DFT results

Within r2SCAN, Ru3VSc2 (#65) is found to have a permittivity at 633 nm (ε1) of 4.8 and a permittivity at 633 nm (ε2) of 40.
Within r2SCAN+rVV10, NpBi2Cs3Se6 (#12) is found to have an electron density of states mass of 0.89 m_e, an effective density of conduction states at 300 K of 2.1e+19 per cm³, a distance to the next conduction band of its spin of 0.41 eV, a hole density of states mass of 13 m_e, an effective density of valence states at 300 K of 1.2e+21 per cm³ and a distance to the next valence band of its spin of 0.11 eV.
Within r2SCAN+rVV10, BeCdTe2 (#33) is found to have a bulk over shear modulus of 2.12, a longitudinal sound speed of 3.83 km/s, a transverse sound speed of 2.06 km/s, a mean sound speed of 2.30 km/s, a Debye temperature of 226 K and a minimum lattice thermal conductivity of 0.48 W/(m K).
Within r2SCAN, Sc3Au2In2 (Cmmm) is found to have a volume of 21.0 Å³/atom.